First-principles data

compound & space group & case & method & result \\
\hline
TiNb3Se6 & P6322 & double counting: fixed, bands: r2scan, kelvin: 600 & r2SCAN+DMFT at 600 K with a fixed double counting, paramagnetic & band gap of the paramagnetic state from DMFT 0.0 eV; largest screened local moment along one axis from paramagnetic DMFT 1.00 Bohr magnetons; largest DMFT instantaneous on-site magnetic moment (z component) 1.67 Bohr magnetons \\
Ti2Co2NiCuZnIn & P4/nmm & double counting: fixed, bands: r2scan, kelvin: 600 & r2SCAN+DMFT at 600 K with a fixed double counting, paramagnetic & band gap of the paramagnetic state from DMFT 0.0 eV; largest screened local moment along one axis from paramagnetic DMFT 0.38 Bohr magnetons; largest DMFT instantaneous on-site magnetic moment (z component) 1.60 Bohr magnetons \\
1T-VS2 & - & double counting: fixed, bands: r2scan, kelvin: 600 & r2SCAN+DMFT at 600 K with a fixed double counting, paramagnetic & band gap of the paramagnetic state from DMFT 0.0 eV; DMFT mass enhancement 1/Z 1.42; long-lived local magnetic moment (DMFT) 0.42 Bohr magnetons; instantaneous on-site magnetic moment m_inst (DMFT) 1.8 Bohr magnetons \\
Fe3Ti2N3 & I4/mmm & double counting: fixed, bands: pbesol, kelvin: 600 & PBEsol+DMFT at 600 K with a fixed double counting, paramagnetic & band gap of the paramagnetic state from DMFT 0.0 eV; DMFT mass enhancement 1/Z 3.61; γ_DMFT per f.u. 92.6 mJ/(mol K²); largest screened local moment along one axis from paramagnetic DMFT 1.86 Bohr magnetons; largest DMFT instantaneous on-site magnetic moment (z component) 2.43 Bohr magnetons \\
YTi4N6 & Cmcm & - & r2SCAN+DMFT at 600 K with a fixed double counting, paramagnetic & band gap of the paramagnetic state from DMFT 0.0 eV; DMFT mass enhancement 1/Z 1.11; γ_DMFT per f.u. 4.3 mJ/(mol K²); largest DMFT instantaneous on-site magnetic moment (z component) 1.35 Bohr magnetons; largest screened local moment along one axis from paramagnetic DMFT 0.05 Bohr magnetons \\
V5Mn4Al2Si & P-3m1 & double counting: fixed, bands: r2scan, kelvin: 600 & r2SCAN+DMFT at 600 K with a fixed double counting, paramagnetic & band gap of the paramagnetic state from DMFT 0.0 eV; largest screened local moment along one axis from paramagnetic DMFT 0.83 Bohr magnetons; largest DMFT instantaneous on-site magnetic moment (z component) 2.16 Bohr magnetons \\
LaNi3Tc4O12 & Im-3 & double counting: following, bands: r2scan, kelvin: 600 & r2SCAN+DMFT at 600 K, paramagnetic & band gap of the paramagnetic state from DMFT 0.0 eV; long-lived local magnetic moment (DMFT) 2.27 Bohr magnetons; instantaneous on-site magnetic moment m_inst (DMFT) 2.57 Bohr magnetons \\
Ni3Pd6Te & C2/m & double counting: fixed, bands: r2scan, kelvin: 600 & r2SCAN+DMFT at 600 K with a fixed double counting, paramagnetic & band gap of the paramagnetic state from DMFT 0.0 eV; largest screened local moment along one axis from paramagnetic DMFT 0.58 Bohr magnetons; largest DMFT instantaneous on-site magnetic moment (z component) 1.06 Bohr magnetons \\
Ni2Pd6Te & Cmmm & double counting: fixed, bands: r2scan, kelvin: 600 & r2SCAN+DMFT at 600 K with a fixed double counting, paramagnetic & band gap of the paramagnetic state from DMFT 0.0 eV; largest screened local moment along one axis from paramagnetic DMFT 0.75 Bohr magnetons; largest DMFT instantaneous on-site magnetic moment (z component) 1.04 Bohr magnetons \\
NaCu2O4 & I41/a & double counting: following, bands: r2scan, kelvin: 600 & r2SCAN+DMFT at 600 K, paramagnetic & band gap of the paramagnetic state from DMFT 0.0 eV; DMFT mass enhancement 1/Z 1.02 \\
Ni3Rh5 & P-6m2 & double counting: fixed, bands: r2scan, kelvin: 600 & r2SCAN+DMFT at 600 K with a fixed double counting, paramagnetic & band gap of the paramagnetic state from DMFT 0.0 eV; largest screened local moment along one axis from paramagnetic DMFT 0.27 Bohr magnetons; largest DMFT instantaneous on-site magnetic moment (z component) 1.28 Bohr magnetons \\
TiVSb & Pnma & - & PBEsol+DMFT at 600 K with a fixed double counting, paramagnetic & band gap of the paramagnetic state from DMFT 0.0 eV; DMFT mass enhancement 1/Z 1.32; γ_DMFT per f.u. 6.8 mJ/(mol K²); largest DMFT instantaneous on-site magnetic moment (z component) 1.95 Bohr magnetons; largest screened local moment along one axis from paramagnetic DMFT 0.28 Bohr magnetons \\